First-principles data

Within DFT-HSE06, a (100)-oriented Al<sub>2</sub>Nb<sub>3</sub> surface (space group P4/mbm) (7.0 Å film) is found to have a vacuum work function of 4.17 eV.
Within DFT (LDA), a (0001)-oriented ZrFe<sub>6</sub>Ge<sub>4</sub> surface (space group R-3m) (6.6 Å film) (remark: not the ground state) is found to have a vacuum work function of 4.98 eV.
An ultrathin sheet of Mo<sub>2</sub>WTa<sub>2</sub>S<sub>10</sub> (space group Cm) (2 layers) was studied in BEEF-vdW, where its vacuum work function equals 6.14 eV.
Within DFT-r2SCAN, a (111)-oriented RhSr<sub>2</sub> surface (space group Fm-3m) (8.3 Å film) is found to have a vacuum work function of 2.36 eV.